Computed values

According to HSE06 ΔSCF on r2SCAN+rVV10 geometries, a C atom (in a molecule with no bond to the surface; bonded to 3 H and C; C-C 1.51 Å; one of 3 alike) of intact adsorbed Zr(NEtMe)4 on α-cristobalite SiO2(101) with 4.9 single silanols per nm² (coverage 0.61 per nm²) (remark: not checked against measurements; at best metastable, as a reacted form is lower) has a ΔBE(C 1s) relative to the C bonded to 3 H and C in gaseous tetrakis(ethylmethylamino)zirconium of -0.18 eV.
At the PBEsol ΔSCF on r2SCAN geometries level, a C_O-C_O pair in monoclinic ZrO2 (charge 0, on the O site with 4 Zr at 2.15 to 2.27 Å and the O site with 3 Zr at 2.05 to 2.16 Å, atom: C with 1 C at 1.37 Å and 3 Zr at 2.19 to 2.42 Å, part of the defect) (remark: such values missed their lab check; less sure, as charge may have moved towards the hole) shows a C 1s core-level binding energy shift relative to interstitial C in charge state +4 of -8.39 eV.
According to r2SCAN ΔSCF on r2SCAN+rVV10 geometries, a C atom (bonded to O and 2 C, and to O of the surface) of intact adsorbed hexafluoroacetylacetone (enol) on hydroxylated (-111) facet of m-HfO2 bearing 2.3 terminal and 2.3 bridging OH groups plus 2.3 adsorbed H2O per nm² (θ = 0.76 nm⁻²) (remark: not checked against measurements; at best metastable, as a reacted form is lower; a bond of the surface opens) has a C 1s core-level shift (CLS) with respect to the C atom of the free Hhfac molecule that is bonded to O and 2 C and lies 1.31, 1.36 and 1.52 Å from its heavy neighbours of -0.91 eV, an initial-state part of the C 1s shift (relative to C bonded to O and 2 C in gaseous Hhfac, 1.31, 1.36 and 1.52 Å from its heavy neighbours) of 0.08 eV and a final-state (screening) part of the C 1s shift (relative to C bonded to O and 2 C in gaseous Hhfac, 1.31, 1.36 and 1.52 Å from its heavy neighbours) of -0.99 eV.
According to r2SCAN ΔSCF on r2SCAN+rVV10 geometries, a C atom (in C2H5; bonded to 3 H and C) of reacted ZnEt2 (split into C2H5Zn (on O) and C2H5 (on Al)) on bare, unpassivated amorphous Al2O3 (θ = 0.90 nm⁻²) (remark: not checked against measurements; one small patch, and a learned potential made the glass; other products may be lower) has a shift in C 1s core-electron binding energy from that of C bonded to 3 H and C in gas-phase ZnEt2 of -0.29 eV, an initial-state part of the C 1s shift (relative to C bonded to 3 H and C in gaseous ZnEt2) of 0.63 eV and a final-state contribution to the C 1s core-level binding-energy shift relative to C bonded to 3 H and C in gas-phase ZnEt2 of -0.92 eV.
At the HSE06 ΔSCF on r2SCAN+rVV10 geometries level, a C atom (bonded to 3 H and N; C-N 1.48 Å; one of 7 alike) of intact adsorbed Hf(NMe2)4 on amorphous Si3N4 with 4.3 NH2 and 4.3 NH per nm² (coverage 0.86 per nm²) (remark: not checked against measurements; one small patch, and a learned potential made the glass; the surface is metastable, as it has a lower form; a bond of the surface opens) shows a C 1s CLS referenced to C bonded to 3 H and N in free Hf(NMe2)4, average of 8 like atoms of -1.02 eV.